Computed values

## CuMn3Li2P3 (P4/nmm, #129)
r2SCAN meta-GGA results
crystal density: 4.01 g/cm3
energy relative to competing phases: 9 meV per atom
atomisation energy per atom: 3.61 eV atom⁻¹

## Bi3O3ClF2 (P4/nmm, #129)
DFT (PBE) results
crystal density: 7.98 g/cm3
atomisation energy per atom: 3.89 eV atom⁻¹